When the Nb-Al-Sn compound Nb4AlSn [I422, No. 97] is calculated with r2SCAN+SOC, the density of states within about 0.2 eV of the Fermi level is 0.840 states/eV per atom. When Ga6 Ir1 Se1 Te1 [P-62c, No. 190] is calculated with PET-MAD-S 1.6 (machine-learned potential), the elastic constant C44 is 22.84 GPa, the Poisson's ratio (Hill average) is 0.390, the longitudinal speed of sound in a polycrystal is 3.480 km/s, the transverse speed of sound in a polycrystal is 1.476 km/s and the elastic Debye temperature is 183.6 K. We ran r2SCAN on molybdenum gallium carbide (Mo2GaC) [C2/m, No. 12] and found that its volume is 13.3 Å³/atom. We ran r2SCAN+rVV10 on Ni2SiO4 spinel and found that its net moment is 0.57 μB/atom. We ran PBEsol on Ba4N2HCl [R-3m] and found that its volume is 24.8 Å³/atom. We ran HSE06+D3 on C4H20B4Cl2P2O6 [P-1, No. 2] and found that its calculated band gap is 5.28 eV. When cobalt hafnium germanide (Co6HfGe4) [P-6m2, No. 187] is calculated with PBEsol, the energy of formation is -0.38 eV/atom. We ran PBEsol on strontium copper gold arsenide (Sr4CuAuAs2) [P4/mmm, No. 123] (remark: without LO-TO splitting) and found that its top optical phonon is 158 cm-1.